CH<sub>3</sub>CH(CH<sub>3</sub>)OH on chd-precovered Ru(0001) (1.9 chd/nm²) (1.59 nm² cell, chd: 1,3-cyclohexadiene) was studied in rev-vdW-DF2 (remark: this method missed its lab check on clean surfaces; the clean surface's cell may differ in width), where its change in E<sub>ads</sub> with respect to the pristine surface (positive = less strongly bound) equals 0.15 eV.